{"formula": "RbCdSbBr3Cl3", "sg": "P1", "xc": "r2SCAN+SOC", "mixing enthalpy with respect to P312 RbCdSbCl6 and P312 RbCdSbBr6 [meV per atom]": -1.082}
{"formula": "LuY2Cu", "sg": "P4/mmm", "xc": "DFT-HSE06", "remark": "doubtful: it includes the strain energy of another functional's geometry", "ΔH_f [eV per atom]": -0.08}
{"formula": "NaLiTa2S4", "sg": "#164", "xc": "HSE12", "computed E_g [eV]": 1.24}
{"formula": "Ti4C2PS", "sg": "#187", "xc": "DFT-PBEsol", "C33 [GPa]": 377.9, "C44 [GPa]": 186.2, "Poisson's ratio (Voigt–Reuss–Hill average)": 0.214, "longitudinal sound velocity v_l (polycrystalline) [km/s]": 9.007, "transverse acoustic velocity v_T in polycrystalline form [km/s]": 5.434, "Debye temperature derived from elastic moduli [K]": 777.7}
{"formula": "Ti2WCu", "sg": "#225", "xc": "PET-OMat-S (machine-learned potential)", "VRH shear modulus G [GPa]": 53.65, "E_Hill [GPa]": 143.5, "C11 [GPa]": 205.0, "C12 [GPa]": 118.3, "C44 [GPa]": 61.89, "Poisson's ratio (Voigt–Reuss–Hill average)": 0.338}
{"formula": "BaFeSO6", "sg": "#149", "xc": "DFT-HSE06", "magnetic moment per atom [μB/atom]": 0.22}
{"formula": "BaPtWO6", "sg": "#149", "xc": "DFT (LDA)", "remark": "doubtful", "conduction-band effective mass [mₑ]": 2.29}
{"formula": "LiZrIrSn", "sg": "F-43m", "xc": "DFT (LDA)", "atomic volume [Å³/atom]": 16.2}
{"formula": "La2Pd2GeAs", "sg": "#187", "case": "pressure: 4 GPa", "xc": "r2SCAN+D3(BJ)-ATM+SOC", "D(E) averaged from about 0.2 eV below to about 0.2 eV above E_F [states/eV per atom]": 0.559}
{"formula": "Li2CdSnSe2Te2", "sg": "C2", "case": "on the lattice of Li2CdGeSe2Te2", "xc": "DFT-PBEsol", "remark": "without LO-TO splitting", "highest optical phonon frequency at Γ [cm^-1]": 416}
{"formula": "Ga7Al", "sg": "#187", "xc": "DFT-PBEsol", "ΔH_f [eV per atom]": 0.03}
{"formula": "KSrRhH6", "sg": "#216", "xc": "DFT-PBEsol", "incompressibility [GPa]": 36}
{"formula": "In2Ga2BSb5", "sg": "I-4m2", "xc": "DFT-PBEsol", "ΔH_f [eV per atom]": 0.13}
{"formula": "In3AlP2Sb2", "sg": "P3m1", "xc": "MACE-MPA-0 (machine-learned potential)", "incompressibility [GPa]": 53}
{"formula": "AlNbO4", "sg": "F-43m", "xc": "B3PW91", "computed minimum direct band gap [eV]": 7.251}
{"formula": "Ba4Se3Te", "sg": "#47", "case": "fixed Pb4Se3Te cell", "xc": "DFT-HSE06", "computed minimum direct band gap [eV]": 2.003}
{"formula": "SrAu3Ga2", "sg": "#191", "xc": "MS1", "atomic volume [Å³/atom]": 20.2}
{"formula": "BaSrHfS4", "sg": "#11", "xc": "DFT-PBEsol", "conduction-band effective mass [mₑ]": 0.61}
{"formula": "Mg2RhAl3", "sg": "R-3m", "xc": "DFT-PBEsol", "electron-phonon resistivity at 300 K [μΩ-cm]": 15.2}
{"formula": "Ba2Pt2Zn", "sg": "R-3m", "xc": "DFT-HSE06", "atomic volume [Å³/atom]": 34.6}
{"formula": "RbAg3Te2", "sg": "P-3m1", "case": "+1.6% biaxial strain in the (0001) plane", "xc": "DFT-r2SCAN", "energy relative to the unstrained structure [meV per atom]": 1.281, "mean in-plane normal stress in the tension-positive convention [GPa]": 0.338}
{"formula": "TaAgNiCu", "sg": "#119", "xc": "r2SCAN-L", "D(E) averaged from about 0.2 eV below to about 0.2 eV above E_F [states/eV per atom]": 0.972, "average electron speed at the Fermi level [10⁵ m/s]": 1.975}
{"formula": "AlIn2GaS2Se4", "sg": "#1", "xc": "DFT-PBEsol", "VRH shear modulus G [GPa]": 16.36, "E_Hill [GPa]": 40.88, "ω_max(Γ) of the simulation cell [cm^-1]": 471.0, "mixing enthalpy with respect to Cc InGaSSe2 and Cc AlInSSe2 [meV per atom]": 0.524, "Poisson's ratio (Voigt–Reuss–Hill average)": 0.249, "longitudinal sound velocity v_l (polycrystalline) [km/s]": 3.267}
{"formula": "Mg4Al", "sg": "#71", "xc": "DFT-r2SCAN", "ΔH_f [eV per atom]": 0.03}